DFT results

Ti<sub>2</sub>NaSbO<sub>6</sub> (P4mm) | r2SCAN | number of electrons in occupied 3d states per Ti atom 2.0 | band center ε_3d − E<sub>VBM</sub> of occupied Ti states -3.81 eV | number of electrons in occupied 5s states per Sb atom 1.6 | band center ε_5s − E<sub>VBM</sub> of occupied Sb states -6.29 eV | number of electrons in occupied 5p states per Sb atom 1.4 | band center ε_5p − E<sub>VBM</sub> of occupied Sb states -4.18 eV